Calculations on the gas-phase dissociation GeMe3(NHtBu)⁺ → GeMe2(NHtBu) + CH3⁺ with ωB97M-V//ωB97X-D3(BJ) (remark: not checked against measurements) yield a 0 K dissociation energy of 5.52 eV.
Calculations on SiH2ClI⁻(g) → SiH2Cl(g) + I⁻(g) with ωB97M-V//ωB97X-D3(BJ) (remark: not checked against measurements) yield a 0 K dissociation energy of 0.97 eV.
Calculations on the gas-phase dissociation GaH3(NH3)⁻ (in loosely held pieces) → GaH2(NH3)⁻ (as loosely held pieces) + H with ωB97M-V//ωB97X-D3(BJ) (remark: not checked against measurements; the ion is at best metastable; a dipole-bound anion wouldn't show in this basis) yield a 0 K dissociation energy of 2.43 eV.
Calculations on the gas-phase Br-loss channel [IrO2Br2]⁺ → [IrO2Br]⁺ + Br with ωB97M-V//ωB97X-D3(BJ) (remark: not checked against measurements; unsure, as CCSD(T) disagrees) yield a 0 K dissociation energy of 1.41 eV.
With ωB97M-V//ωB97X-D3(BJ), we obtain for AlFBr2⁻(g) → AlFBr(g) + Br⁻(g) (remark: not checked against measurements) a 0 K dissociation energy of 2.25 eV.
Calculations on the gas-phase dissociation WCpH2⁻ → WCpH⁻ + H with ωB97M-V//ωB97X-D3(BJ) (remark: not checked against measurements; unsure, as CCSD(T) disagrees) yield a 0 K dissociation energy of 3.15 eV.
Calculations on the gas-phase dissociation GeCl2(NH2)⁺ → GeCl2 + NH2⁺ with ωB97M-V//ωB97X-D3(BJ) (remark: not checked against measurements) yield a 0 K dissociation energy of 5.01 eV.
With ωB97M-V//ωB97X-D3(BJ), we obtain for the gas-phase dissociation Zr(tBu)Cl3⁻ → Zr(tBu)Cl2⁻ (rearranged) + Cl (remark: not checked against measurements; a ground state's spin is unsure; spin-contaminated) a 0 K dissociation energy of 5.40 eV.
With ωB97M-V//ωB97X-D3(BJ), we obtain for the gas-phase dissociation Ni(dmamp)⁺ → Ni⁺ + dmamp (dmamp: 1-dimethylamino-2-methyl-2-propoxo) (remark: not checked against measurements; the double hybrid and the other functionals disagree) a 0 K dissociation energy of 4.88 eV.
With ωB97M-V//ωB97X-D3(BJ), we obtain for AsO2Cl⁻(g) → AsOCl(g) + O⁻(g) (remark: not checked against measurements) a 0 K dissociation energy of 4.24 eV.
Calculations on the gas-phase dissociation GeCl3(SMe)⁺ → GeCl2(SMe) + Cl⁺ with ωB97M-V//ωB97X-D3(BJ) (remark: not checked against measurements) yield a 0 K dissociation energy of 7.39 eV.
Calculations on anion dissociation (AuCl(PH3)⁻ → Au(PH3)⁻ + Cl, gas phase) with ωB97M-V//ωB97X-D3(BJ) (remark: not checked against measurements; the ion may have a lower form) yield a 0 K dissociation energy of 3.38 eV.
With ωB97M-V//ωB97X-D3(BJ), we obtain for the gas-phase dissociation MnCpF⁻ → MnF + Cp⁻ (remark: not checked against measurements; a ground state's spin is unsure; the ion may have a lower form) a 0 K dissociation energy of 1.72 eV.
With ωB97M-V//ωB97X-D3(BJ), we obtain for the gas-phase dissociation PHMe2⁺ → PMe2 + H⁺ (remark: not checked against measurements) a 0 K dissociation energy of 8.56 eV.
With ωB97M-V//ωB97X-D3(BJ), we obtain for the gas-phase F-loss channel [FeF2(CO)3]⁺ → [FeF(CO)3]⁺ + F (remark: not checked against measurements; a ground state's spin is unsure) a 0 K dissociation energy of 2.74 eV.
With ωB97M-V//ωB97X-D3(BJ), we obtain for the gas-phase dissociation PCl2(NHMe)⁻ (in loosely held pieces) → PCl2 + NHMe⁻ (remark: not checked against measurements) a 0 K dissociation energy of 3.94 eV.